Computed values

compound, case, functional, remark, result
gas-phase reaction HfCl4 + B(OH)(OSiH3)2 → Hf(OB(OSiH3)2)Cl3 + HCl, second reactant: a molecular model of boron's hydroxyl; surface modeled: silica, transition-state theory with Eckart tunneling on ωB97M-V//ωB97X-D3(BJ), "not checked against measurements; another of the model's groups binds in the highest saddle, which may lie too low", "log10 of the rate constant in cm³ molecule⁻¹ s⁻¹ (100 °C, high-pressure limit) -15.3; log10 of the rate constant in cm³ molecule⁻¹ s⁻¹ (200 °C, high-pressure limit) -15.3; log10 of the rate constant in cm³ molecule⁻¹ s⁻¹ (300 °C, high-pressure limit) -15.3; log10 of the rate constant in cm³ molecule⁻¹ s⁻¹ (400 °C, high-pressure limit) -15.3"
the gas-phase protolysis SiCl4 + H2O → SiCl3OH + HCl, -, transition-state theory with Eckart tunneling on CCSD(T)//ωB97X-D3(BJ), the same calculation in ωB97M-V missed its lab check on rates, "log10 of the rate constant in cm³ molecule⁻¹ s⁻¹ (100 °C, high-pressure limit) -26.8; log10 of the rate constant in cm³ molecule⁻¹ s⁻¹ (200 °C, high-pressure limit) -23.8; log10 of the rate constant in cm³ molecule⁻¹ s⁻¹ (300 °C, high-pressure limit) -21.8; log10 of the rate constant in cm³ molecule⁻¹ s⁻¹ (400 °C, high-pressure limit) -20.4"
insertion channel of the gas-phase SiH2 + SiCl(CH3)3 reaction leading to CH3SiH2SiCl(CH3)CH3, -, transition-state theory with Eckart tunneling on PBE0-D3(BJ)//ωB97X-D3(BJ), the same calculation in ωB97M-V missed its lab check on rates; may be far slower at low pressure, "log10 of the rate constant in cm³ molecule⁻¹ s⁻¹ (100 °C, high-pressure limit) -15.7; log10 of the rate constant in cm³ molecule⁻¹ s⁻¹ (200 °C, high-pressure limit) -15.4; log10 of the rate constant in cm³ molecule⁻¹ s⁻¹ (300 °C, high-pressure limit) -15.1; log10 of the rate constant in cm³ molecule⁻¹ s⁻¹ (400 °C, high-pressure limit) -14.9"
the gas-phase protolysis TiCpCl3 + HCOOH → Ti(HCOO)CpCl2 + HCl, -, transition-state theory with Eckart tunneling on ωB97M-V//ωB97X-D3(BJ), this method missed its lab check on rates, "log10 of the rate constant in cm³ molecule⁻¹ s⁻¹ (100 °C, high-pressure limit) -20.1; log10 of the rate constant in cm³ molecule⁻¹ s⁻¹ (200 °C, high-pressure limit) -19.2; log10 of the rate constant in cm³ molecule⁻¹ s⁻¹ (300 °C, high-pressure limit) -18.6; log10 of the rate constant in cm³ molecule⁻¹ s⁻¹ (400 °C, high-pressure limit) -18.2"
vapor-phase conversion of HfCl4 and SiH2I2 into HfCl3I and SiH2ClI by exchange of ligands, -, transition-state theory with Eckart tunneling on r2SCAN-D4//ωB97X-D3(BJ), not checked against measurements, "log10 of the rate constant in cm³ molecule⁻¹ s⁻¹ (100 °C, high-pressure limit) -26.3; log10 of the rate constant in cm³ molecule⁻¹ s⁻¹ (200 °C, high-pressure limit) -23.9; log10 of the rate constant in cm³ molecule⁻¹ s⁻¹ (300 °C, high-pressure limit) -22.3; log10 of the rate constant in cm³ molecule⁻¹ s⁻¹ (400 °C, high-pressure limit) -21.1"
gas-phase reaction MoOF4 + cyclo[OSiH2OSiH2OSiH2] → MoO(OSiH2OSiH2OSiH2F)F3, second reactant: a molecular model of a siloxane ring of three Si; surface modeled: silica, transition-state theory with Eckart tunneling on PBE0-D3(BJ)//ωB97X-D3(BJ) (ωB97X-V for some structures), not checked against measurements, "log10 of the rate constant in cm³ molecule⁻¹ s⁻¹ (100 °C, high-pressure limit) -18.7; log10 of the rate constant in cm³ molecule⁻¹ s⁻¹ (200 °C, high-pressure limit) -17.8; log10 of the rate constant in cm³ molecule⁻¹ s⁻¹ (300 °C, high-pressure limit) -17.2; log10 of the rate constant in cm³ molecule⁻¹ s⁻¹ (400 °C, high-pressure limit) -16.7"
gas-phase reaction between MoO2Br2 and NH3 yielding the addition product Mo(NH2O)(OH)Br2, -, transition-state theory with Eckart tunneling on PW6B95-D3(BJ)//ωB97X-D3(BJ), "not checked against measurements; part of the path wasn't followed, so the barrier may be higher; needs a change of spin, so may be far slower; may be far slower at low pressure", "log10 of the rate constant in cm³ molecule⁻¹ s⁻¹ (100 °C, triplet path, high-pressure limit) -53.4; log10 of the rate constant in cm³ molecule⁻¹ s⁻¹ (200 °C, triplet path, high-pressure limit) -45.0; log10 of the rate constant in cm³ molecule⁻¹ s⁻¹ (300 °C, triplet path, high-pressure limit) -39.5; log10 of the rate constant in cm³ molecule⁻¹ s⁻¹ (400 °C, triplet path, high-pressure limit) -35.6"
vapor-phase conversion of WF6 and Al(CH3)2Cl into WClF5 and Al(CH3)2F by exchange of ligands, -, transition-state theory with Eckart tunneling on PW6B95-D3(BJ)//ωB97X-D3(BJ) (ωB97X-V for some structures), not checked against measurements, "log10 of the rate constant in cm³ molecule⁻¹ s⁻¹ (100 °C, high-pressure limit) -17.7; log10 of the rate constant in cm³ molecule⁻¹ s⁻¹ (200 °C, high-pressure limit) -17.1; log10 of the rate constant in cm³ molecule⁻¹ s⁻¹ (300 °C, high-pressure limit) -16.6; log10 of the rate constant in cm³ molecule⁻¹ s⁻¹ (400 °C, high-pressure limit) -16.3"
gas-phase reaction SiCl3(CH2CH2CH3) + Si(CH3)(OSiH3)3 → SiCl2(CH3)(CH2CH2CH3) + SiCl(OSiH3)3, second reactant: a molecular model of a methyl; surface modeled: a low-k organosilicate, transition-state theory with Eckart tunneling on ωB97M-V//ωB97X-D3(BJ), not checked against measurements, "log10 of the rate constant in cm³ molecule⁻¹ s⁻¹ (100 °C, high-pressure limit) -55.2; log10 of the rate constant in cm³ molecule⁻¹ s⁻¹ (200 °C, high-pressure limit) -47.2; log10 of the rate constant in cm³ molecule⁻¹ s⁻¹ (300 °C, high-pressure limit) -41.9; log10 of the rate constant in cm³ molecule⁻¹ s⁻¹ (400 °C, high-pressure limit) -38.2"
gas-phase reaction of MoI4 with NH3 giving the oxidative-addition product MoH(NH2)I4, -, transition-state theory with Eckart tunneling on r2SCAN-D4//ωB97X-D3(BJ), "the same calculation in ωB97M-V missed its lab check on rates; needs a change of spin, so may be far slower; may be far slower at low pressure", "log10 of the rate constant in cm³ molecule⁻¹ s⁻¹ (100 °C, singlet path, high-pressure limit) -34.0; log10 of the rate constant in cm³ molecule⁻¹ s⁻¹ (200 °C, singlet path, high-pressure limit) -29.7; log10 of the rate constant in cm³ molecule⁻¹ s⁻¹ (300 °C, singlet path, high-pressure limit) -26.8; log10 of the rate constant in cm³ molecule⁻¹ s⁻¹ (400 °C, singlet path, high-pressure limit) -24.7"
gas-phase reaction between Ga(CH3)3 and atomic Cl yielding Ga(CH2)(CH3)2 and HCl by abstraction, -, transition-state theory with Eckart tunneling on r2SCAN-D4//ωB97X-D3(BJ), "overstated, as the saddle lies below the reactants; the pair may be trapped as a complex", "log10 of the rate constant in cm³ molecule⁻¹ s⁻¹ (100 °C, high-pressure limit) -9.4; log10 of the rate constant in cm³ molecule⁻¹ s⁻¹ (200 °C, high-pressure limit) -9.3; log10 of the rate constant in cm³ molecule⁻¹ s⁻¹ (300 °C, high-pressure limit) -9.3; log10 of the rate constant in cm³ molecule⁻¹ s⁻¹ (400 °C, high-pressure limit) -9.2"
gas-phase reaction MoOCl4 + HOSiH2OSiH2OH → Mo(OSiH2OSiH2OH)(OH)Cl4, second reactant: a molecular model of a pair of neighbouring silanols; surface modeled: silica, transition-state theory with Eckart tunneling on PW6B95-D3(BJ)//ωB97X-D3(BJ) (ωB97X-V for some structures), "not checked against measurements; a proton relay through the neighboring OH wasn't searched, and can be far lower", "log10 of the rate constant in cm³ molecule⁻¹ s⁻¹ (100 °C, high-pressure limit) -27.5; log10 of the rate constant in cm³ molecule⁻¹ s⁻¹ (200 °C, high-pressure limit) -25.1; log10 of the rate constant in cm³ molecule⁻¹ s⁻¹ (300 °C, high-pressure limit) -23.5; log10 of the rate constant in cm³ molecule⁻¹ s⁻¹ (400 °C, high-pressure limit) -22.4"
vapor-phase conversion of InF3 and Si2H6 into InHF2 and SiH3SiH2F by exchange of ligands, -, transition-state theory with Eckart tunneling on PBE0-D3(BJ)//ωB97X-D3(BJ), "not checked against measurements; overstated, as the saddle lies below the reactants", "log10 of the rate constant in cm³ molecule⁻¹ s⁻¹ (100 °C, high-pressure limit) -12.3; log10 of the rate constant in cm³ molecule⁻¹ s⁻¹ (200 °C, high-pressure limit) -12.6; log10 of the rate constant in cm³ molecule⁻¹ s⁻¹ (300 °C, high-pressure limit) -12.8; log10 of the rate constant in cm³ molecule⁻¹ s⁻¹ (400 °C, high-pressure limit) -12.9"
the gas-phase reaction HfCl4 + Si(OH)2(OSiH3)2 → Hf(OSi(OH)(OSiH3)2)Cl3 + HCl, second reactant: a molecular model of a geminal silanol; surface modeled: silica, transition-state theory with Eckart tunneling on r2SCAN-D4//ωB97X-D3(BJ), "not checked against measurements; another of the model's groups binds in the highest saddle, which may lie too low; overstated, as the saddle lies below the reactants", "log10 of the rate constant in cm³ molecule⁻¹ s⁻¹ (100 °C, high-pressure limit) -13.2; log10 of the rate constant in cm³ molecule⁻¹ s⁻¹ (200 °C, high-pressure limit) -13.9; log10 of the rate constant in cm³ molecule⁻¹ s⁻¹ (300 °C, high-pressure limit) -14.3; log10 of the rate constant in cm³ molecule⁻¹ s⁻¹ (400 °C, high-pressure limit) -14.5"
the gas-phase protolysis In(CH3)3 + CH3OH → In(CH3O)(CH3)2 + CH4, -, transition-state theory with Eckart tunneling on ωB97M-V//ωB97X-D3(BJ), this method missed its lab check on rates, "log10 of the rate constant in cm³ molecule⁻¹ s⁻¹ (100 °C, high-pressure limit) -19.0; log10 of the rate constant in cm³ molecule⁻¹ s⁻¹ (200 °C, high-pressure limit) -18.1; log10 of the rate constant in cm³ molecule⁻¹ s⁻¹ (300 °C, high-pressure limit) -17.5; log10 of the rate constant in cm³ molecule⁻¹ s⁻¹ (400 °C, high-pressure limit) -16.9"
the gas-phase oxidative addition Rh(acac)(CO) + CH3CH2I → Rh(C2H5)(acac)I(CO), acac: acetylacetonate, transition-state theory with Eckart tunneling on PBE0-D3(BJ)//ωB97X-D3(BJ), "the same calculation in ωB97M-V missed its lab check on rates; overstated, as the saddle lies below the reactants; may be far slower at low pressure; backside and radical paths weren't searched", "log10 of the rate constant in cm³ molecule⁻¹ s⁻¹ (100 °C, high-pressure limit) -10.4; log10 of the rate constant in cm³ molecule⁻¹ s⁻¹ (200 °C, high-pressure limit) -11.4; log10 of the rate constant in cm³ molecule⁻¹ s⁻¹ (300 °C, high-pressure limit) -12.1; log10 of the rate constant in cm³ molecule⁻¹ s⁻¹ (400 °C, high-pressure limit) -12.6"
"MoO2Cl2 + Si2Cl6 → MoO2(SiCl3)Cl + SiCl4 (silylation, gas phase)", -, transition-state theory with Eckart tunneling on PBE0-D3(BJ)//ωB97X-D3(BJ), not checked against measurements, "log10 of the rate constant in cm³ molecule⁻¹ s⁻¹ (100 °C, high-pressure limit) -46.7; log10 of the rate constant in cm³ molecule⁻¹ s⁻¹ (200 °C, high-pressure limit) -40.2; log10 of the rate constant in cm³ molecule⁻¹ s⁻¹ (300 °C, high-pressure limit) -35.9; log10 of the rate constant in cm³ molecule⁻¹ s⁻¹ (400 °C, high-pressure limit) -32.8"
gas-phase reaction between OsO4 and H2O yielding the addition product OsO3(OH)2, -, transition-state theory with Eckart tunneling on PBE0-D3(BJ)//ωB97X-D3(BJ), not checked against measurements; may be far slower at low pressure, "log10 of the rate constant in cm³ molecule⁻¹ s⁻¹ (100 °C, high-pressure limit) -27.8; log10 of the rate constant in cm³ molecule⁻¹ s⁻¹ (200 °C, high-pressure limit) -24.7; log10 of the rate constant in cm³ molecule⁻¹ s⁻¹ (300 °C, high-pressure limit) -22.6; log10 of the rate constant in cm³ molecule⁻¹ s⁻¹ (400 °C, high-pressure limit) -21.1"
protolytic elimination of HCl from SiH2Cl2 + CH3CH(CH3)OH to form SiH2ClOCH(CH3)2 in the gas phase, -, transition-state theory with Eckart tunneling on CCSD(T)//ωB97X-D3(BJ), the same calculation in ωB97M-V missed its lab check on rates, "log10 of the rate constant in cm³ molecule⁻¹ s⁻¹ (100 °C, high-pressure limit) -20.2; log10 of the rate constant in cm³ molecule⁻¹ s⁻¹ (200 °C, high-pressure limit) -19.2; log10 of the rate constant in cm³ molecule⁻¹ s⁻¹ (300 °C, high-pressure limit) -18.5; log10 of the rate constant in cm³ molecule⁻¹ s⁻¹ (400 °C, high-pressure limit) -18.0"
gas-phase protolysis Ir(MeCp)(cod) + HCl → Ir(cod)Cl + MeCpH, "MeCpH: 1-methylcyclopentadiene, cod: 1,5-cyclooctadiene", transition-state theory with Eckart tunneling on ωB97M-V//ωB97X-D3(BJ), this method missed its lab check on rates, "log10 of the rate constant in cm³ molecule⁻¹ s⁻¹ (100 °C, high-pressure limit) -28.3; log10 of the rate constant in cm³ molecule⁻¹ s⁻¹ (200 °C, high-pressure limit) -25.2; log10 of the rate constant in cm³ molecule⁻¹ s⁻¹ (300 °C, high-pressure limit) -23.2; log10 of the rate constant in cm³ molecule⁻¹ s⁻¹ (400 °C, high-pressure limit) -21.8"
vapor-phase conversion of InCl3 and SiH2Cl2 into InHCl2 and SiHCl3 by exchange of ligands, -, transition-state theory with Eckart tunneling on ωB97M-V//ωB97X-D3(BJ), not checked against measurements, "log10 of the rate constant in cm³ molecule⁻¹ s⁻¹ (100 °C, high-pressure limit) -24.8; log10 of the rate constant in cm³ molecule⁻¹ s⁻¹ (200 °C, high-pressure limit) -22.7; log10 of the rate constant in cm³ molecule⁻¹ s⁻¹ (300 °C, high-pressure limit) -21.3; log10 of the rate constant in cm³ molecule⁻¹ s⁻¹ (400 °C, high-pressure limit) -20.3"
gas-phase reaction WF6 + B(OH)(OSiH3)2 → W(OB(OSiH3)2)F5 + HF, second reactant: a molecular model of boron's hydroxyl; surface modeled: silica, transition-state theory with Eckart tunneling on PBE0-D3(BJ)//ωB97X-D3(BJ), not checked against measurements, "log10 of the rate constant in cm³ molecule⁻¹ s⁻¹ (100 °C, high-pressure limit) -26.8; log10 of the rate constant in cm³ molecule⁻¹ s⁻¹ (200 °C, high-pressure limit) -24.3; log10 of the rate constant in cm³ molecule⁻¹ s⁻¹ (300 °C, high-pressure limit) -22.7; log10 of the rate constant in cm³ molecule⁻¹ s⁻¹ (400 °C, high-pressure limit) -21.6"
protolytic elimination of HCl from MoCl5 + H2O2 to form Mo(OOH)Cl4 in the gas phase, -, transition-state theory with Eckart tunneling on CCSD(T)//ωB97X-D3(BJ), "the same calculation in ωB97M-V missed its lab check on rates; its basis overbinds saddles with such heavy atoms, so the barrier is probably too low", "log10 of the rate constant in cm³ molecule⁻¹ s⁻¹ (100 °C, high-pressure limit) -18.0; log10 of the rate constant in cm³ molecule⁻¹ s⁻¹ (200 °C, high-pressure limit) -17.3; log10 of the rate constant in cm³ molecule⁻¹ s⁻¹ (300 °C, high-pressure limit) -16.8; log10 of the rate constant in cm³ molecule⁻¹ s⁻¹ (400 °C, high-pressure limit) -16.4"
protolytic elimination of CH4 from Zn(CH3)2 + HI to form Zn(CH3)I in the gas phase, -, transition-state theory with Eckart tunneling on ωB97M-V//ωB97X-D3(BJ), this method missed its lab check on rates, "log10 of the rate constant in cm³ molecule⁻¹ s⁻¹ (100 °C, high-pressure limit) -17.9; log10 of the rate constant in cm³ molecule⁻¹ s⁻¹ (200 °C, high-pressure limit) -16.8; log10 of the rate constant in cm³ molecule⁻¹ s⁻¹ (300 °C, high-pressure limit) -16.0; log10 of the rate constant in cm³ molecule⁻¹ s⁻¹ (400 °C, high-pressure limit) -15.4"